Calculated properties

Q: What does r²SCAN+rVV10 give for LiCH$_3$O$_3$ (Pna2$_1$) ((001) biaxial strain, ε = -1.5%)?
A: The hole effective mass m$_h$* harmonically averaged over directions is 5.099 mₑ, the ΔE vs. the undeformed cell is 0.393 meV/atom and the mean in-plane stress σ$_∥$ (positive = tensile) is -0.471 GPa.